First-principles data

Crystal, Symmetry, System, Method, "Direction-averaged κL (50 nm grains, 300 K, MLIP phonon BTE, one element's mass altered) [W/m·K]"
yttrium nickel zirconium oxide Y4Ni3ZrO14, R-3m, "temperature: 300, grain: 50, mass of: Y, mass: 44.0", "Boltzmann equation in PET-MAD, on a structure that the potential relaxed and DFT didn't, with Y's mass set to 44", 2.74
Ga2HgGeAs4, I-42m, "temperature: 300, grain: 50, mass of: Ge, mass: 28.1", "Boltzmann equation in PET-MAD, on a structure that the potential relaxed and DFT didn't, with Ge's mass set to 28.1", 3.06